Calculated properties

* amorphous HfO$_2$ with 6.7 OH per 100 Å² of surface, reaction [C4H10O3Si]H* + HfCl4 → [C4H10O3Si]HfCl3* + HCl at a full inhibitor layer of butyltrihydroxysilane (bound by Si(nBu)(OH)3 + OH* → SiC4H11O3* + H2O; 4.2 per nm²), 1.19 nm² cell, gas at 10 Pa: transition-state theory on optB88-vdW//r2SCAN+rVV10 (remark: not checked against measurements; from a constrained structure, not a true saddle; one patch of a glass that a learned potential made; the products lie above the transition state; the reference layer relaxed to a lower form; the separated products may be too high; with estimated vibrations) log10 of the net rate per site in s⁻¹ at 150 °C, ignoring competing reactions -0.8, log10 of the net rate per site in s⁻¹ at 250 °C, ignoring competing reactions -0.7, log10 of the net rate per site in s⁻¹ at 350 °C, ignoring competing reactions -0.8
* bare TiN(100) slab, reaction Ru(cymene)(chd) → Ru(chd)* + cymene* (Ru(cymene)(chd) = (1,3-cyclohexadiene)(p-cymene)ruthenium) at a full inhibitor layer of bis(dimethylamino)dimethylsilane (bound by SiMe2(NMe2)2 → SiC4H12N* + C2H6N*; 1.1 per nm²), less one molecule per cell,, 1.78 nm² cell, gas at 10 Pa: transition-state theory on optB88-vdW//r2SCAN+rVV10 (remark: not checked against measurements; a by-product's leaving isn't counted; from a constrained structure, not a true saddle; with estimated vibrations) log10 of the net rate per site in s⁻¹ at 150 °C, ignoring competing reactions -14.3, log10 of the net rate per site in s⁻¹ at 250 °C, ignoring competing reactions -10.8, log10 of the net rate per site in s⁻¹ at 350 °C, ignoring competing reactions -9.4
* amorphous SiO$_2$ with 4.1 OH per 100 Å² of surface, reaction [C2H3O2]* + RuCpEt(CO)2 → [C2H3O2]Ru(C5H5)Et(CO)* + CO (RuCpEt(CO)2 = dicarbonyl(cyclopentadienyl)(ethyl)ruthenium) at a full inhibitor layer of acetic acid (bound by AcOH + OH* → C2H3O2* + H2O; 3.4 per nm²), less one molecule per cell,, 1.45 nm² cell, gas at 10 Pa: transition-state theory on r2SCAN+rVV10 (remark: not checked against measurements; an unconfirmed saddle; one patch of a glass that a learned potential made; the slab has a lower form; with estimated vibrations) log10 of the net rate per site in s⁻¹ at 150 °C, ignoring competing reactions -22.8, log10 of the net rate per site in s⁻¹ at 250 °C, ignoring competing reactions -18.7, log10 of the net rate per site in s⁻¹ at 350 °C, ignoring competing reactions -15.8
* bare Ru(0001), reaction HfCp2Me2 → Hf(C5H5)Me2* + C5H5* (HfCp2Me2 = bis(cyclopentadienyl)dimethylhafnium) at a full inhibitor layer of acetic acid (bound by AcOH → C2H3O2* + ½ H2; 7.6 per nm²), 1.57 nm² cell, gas at 10 Pa: transition-state theory on optB88-vdW//r2SCAN+rVV10 (remark: not checked against measurements; a structure isn't fully relaxed; a surface atom is drawn up, over an unknown barrier; from a constrained structure, not a true saddle; the final products' energy is unknown; the inhibitors move aside, over an unknown barrier; the top may be a constrained point on the way into the layer; with estimated vibrations) log10 of the net rate per site in s⁻¹ at 150 °C, ignoring competing reactions -72.8, log10 of the net rate per site in s⁻¹ at 250 °C, ignoring competing reactions -59.5, log10 of the net rate per site in s⁻¹ at 350 °C, ignoring competing reactions -50.5
* bare (110) face of tungsten, reaction C8H17S* → C8H17* + S* at a full inhibitor layer of 1-octanethiol (bound by OctSH → C8H17S* + ½ H2; 6.1 per nm²), 1.48 nm² cell: transition-state theory on rev-vdW-DF2//r2SCAN+rVV10 (remark: r2SCAN+rVV10 missed its lab check on layers' densities and losses; the product can fall back, so it assumes a further step that takes 1 s; the products may lie far above their lowest places; with estimated vibrations) log10 of the net rate per site in s⁻¹ at 150 °C, ignoring competing reactions -2.5, log10 of the net rate per site in s⁻¹ at 250 °C, ignoring competing reactions -2.1, log10 of the net rate per site in s⁻¹ at 350 °C, ignoring competing reactions -1.8, log10 of the net rate per site in s⁻¹ at 450 °C, ignoring competing reactions -1.6
* bare (100) face of copper, reaction Ru(tmm)(CO)3 → Ru(tmm)(CO)2* + CO* (Ru(tmm)(CO)3 = tricarbonyl(trimethylenemethane)ruthenium) at a full inhibitor layer of butanethiol (bound by BuSH → C4H9S* + ½ H2; 5.9 per nm²), 1.01 nm² cell, gas at 10 Pa: transition-state theory on optB88-vdW//r2SCAN+rVV10 (remark: not checked against measurements; a higher saddle may lie on the way; a product has no bond to the surface, and might desorb; a surface atom is drawn up, over an unknown barrier; an unconfirmed saddle; the product can fall back, so it assumes a further step that takes 1 s; with estimated vibrations) log10 of the net rate per site in s⁻¹ at 150 °C, ignoring competing reactions -33.8, log10 of the net rate per site in s⁻¹ at 250 °C, ignoring competing reactions -29.8, log10 of the net rate per site in s⁻¹ at 350 °C, ignoring competing reactions -27.1